Computed values

Formula	System	Theory	Remark	Molecular adsorption energy, E(surface + molecule) − E(surface) − E(molecule) [eV]
bare TiN(100)	Mo(CO)6 adsorbed on a full inhibitor layer of bis(dimethylamino)dimethylsilane (bound by SiMe2(NMe2)2 → SiC4H12N* + C2H6N*; 1.1 per nm²), less one molecule per cell,, 1.78 nm² cell	r2SCAN+rVV10	not checked against measurements; its electronic state is in doubt	-1.81